r2SCAN+U gives SrFeF6 [R-3m] a reflectance dip wavelength of 450 nm and a reflectivity at the dip wavelength of 4 %.
r2SCAN meta-GGA predicts that YPd4Au2 [I4/mmm] has a reflectance dip wavelength of 460 nm and a reflectivity at the dip wavelength of 49 %.
r2SCAN meta-GGA predicts that CrCo5Al4 [P4/mmm] has a reflectance dip wavelength of 600 nm and a reflectivity at the dip wavelength of 48 %.
r2SCAN meta-GGA predicts that La4Pd12Sn [Im-3m] has a reflectance dip wavelength of 740 nm and a reflectivity at the dip wavelength of 44 %.
r2SCAN meta-GGA gives FeCuZn [I4mm] a reflectance dip wavelength of 410 nm and a reflectivity at the dip wavelength of 42 %.
r2SCAN meta-GGA predicts that Ba3In3Sn8 [Immm] has a reflectance dip wavelength of 480 nm and a reflectivity at the dip wavelength of 59 %.
r2SCAN+rVV10 predicts that Sr2RhIrGe2 [Ibam] has a reflectance dip wavelength of 460 nm and a reflectivity at the dip wavelength of 28 %.
r2SCAN meta-GGA predicts that YSc2Ru3 [P4/mmm] has a reflectance dip wavelength of 660 nm and a reflectivity at the dip wavelength of 36 %.